First-principles data

| crystal | space group | theory | remark | result |
|---|---|---|---|---|
| MgZnS2 | P3m1 | LDA | - | computed max. energy gap near E$_{F}$ 2.228 eV; computed E$_{LUMO}$ − E$_{HOMO}$ 2.228 eV |
| ScInGaAlO6 | R3 | HSE | - | directional harmonic mean hole mass ⟨1/m$_{h}$*⟩⁻¹ 1.115 m_e; ΔH$_{mix}$ relative to In$_{2}$GaAlO$_{6}$ (R$\bar{3}$) and Sc$_{2}$GaAlO$_{6}$ (R$\bar{3}$) 6.333 meV/atom |
| In$_{2}$AlGa$_{3}$P$_{4}$As$_{2}$ | No. 5 | optB88-vdW | doubtful: it includes the strain energy of another functional's geometry | formation energy -0.36 eV per atom |
| Al$_{4}$PAsSb$_{2}$ | No. 25 | DD-RSH-CAM | - | computed max. energy gap near E$_{F}$ 1.210 eV; computed E$_{LUMO}$ − E$_{HOMO}$ 1.210 eV |